Calculated properties

| Compound | Method | Remark | d<sub>NN</sub>(Au) at the step foot [Å] | q<sub>Bader</sub> at the step foot [e] | Magnitude of the Hirshfeld spin moment at the step's foot [μB] |
|---|---|---|---|---|---|
| individual Ru adatom at the Au(111) B-step with triangular microfacets | r2SCAN+rVV10 | the adatom is metastable, as it's lower once it enters or rearranges the surface | 2.60 | 0.51 | 2.71 |